Si* on Al-terminated NiAl(100), Si at 1.5 at./nm², strongest binding site
functional: rev-vdW-DF2
height of Si above the clean surface's top atoms: 1.54 Å
distance from Si to the nearest Al: 2.52 Å
distance from Si to the nearest Ni: 2.95 Å
Bader charge of Si: -1.65 e